First-principles data

r2SCAN gives ThCu6 in Pnma a magnetic moment of 0.0 μB per atom.
r2SCAN+rVV10 gives Cd2SnGeAs4 in I-4 a magnetic moment of 0.0 μB per atom.
r2SCAN gives Li4Ho3Sn4 in Immm (remark: 4f moments left out) a magnetic moment of 0.0 μB per atom.
SCAN predicts that Sc2O3 in R-3c has a magnetic moment of 0.0 μB per atom.
r2SCAN gives Na2Cu2ThSe4 in C2/m a magnetic moment of 0.0 μB per atom.
r2SCAN predicts that Pd2Cu in I4/mmm has a magnetic moment of 0.0 μB per atom.
HSE06 gives Mg3NF3 in Pmmm a magnetic moment of 0.0 μB per atom.
r2SCAN gives ScCo3C in Pm-3m a magnetic moment of 0.6 μB per atom.
r2SCAN predicts that Hf2Rh5Sn in Pbam has a magnetic moment of 0.0 μB per atom.
r2SCAN predicts that ZrSi2O6 in C2/c has a magnetic moment of 0.0 μB per atom.
r2SCAN predicts that Co12Ni17 in I-43m has a magnetic moment of 1.2 μB per atom.
rev-vdW-DF2 gives HgAl2Se2 in R-3m a magnetic moment of 0.0 μB per atom.
r2SCAN predicts that FeRu16Si15 in Fm-3m has a magnetic moment of 0.0 μB per atom.
r2SCAN+rVV10 predicts that Zr3Te2S4 in P-3m1 has a magnetic moment of 0.0 μB per atom.
r2SCAN predicts that MnPd3Pt4 in I4/mmm has a magnetic moment of 0.7 μB per atom.
r2SCAN gives Y7Zr8IrN16 in P-1 a magnetic moment of 0.0 μB per atom.